Simulation summary

tetragonal Bi2CdS4 (space group P-4m2) by the learned potential PET-MAD, at its own relaxed structure and not DFT's => MLIP-relaxed volume 27.08 Å3/atom, MLIP formation energy (MLIP-relaxed structures) -0.412 eV/atom, MLIP energy above competing phases (MLIP-relaxed structures) 124 meV atom⁻¹